Calculated properties

When the band of the Si-H stretch of SiH bonded to three Si (4 modes per cell) beside the reacting site before the step GeCl4(g) → GeCl3* + Cl* (at two bonded surface atoms (bare Si and bare Si)) on H/Si(110) (H-capped everywhere but the reacting site) (1.3 nm² per periodic cell) is calculated with rev-vdW-DF2, the harmonic wavenumber (intensity-weighted mean) is 2064 cm-1.